- Si dangling bond (backed by two Ge and one Si) with B in place of the Si near the interface of HfO2/SiO2 on Si0.75Ge0.25(001) strained to Si, 0.6-Å depth in Si0.75Ge0.25 relative to interface 4, where the lower (001) face of Si0.75Ge0.25 meets SiO2: r2SCAN (remark: one site in one model; the same calculation in HSE06 missed its lab check) E(0/-1) − EV, with EV of Si0.75Ge0.25 0.33 eV
- near-interface V_Si in a SiO2/Si0.75Ge0.25(001) stack (Si0.75Ge0.25 strained to Si), 0.6 Å from interface 2 on the Si0.75Ge0.25 side, at a site with 2 O and 2 Si nearest neighbours: TASK (remark: one site in one model; a metastable level in HSE06; includes a wider rearrangement of the stack; not converged with the cell's size; the same calculation in HSE06 missed its lab check) E(-1/-2) − EV, with EV of Si0.75Ge0.25 0.60 eV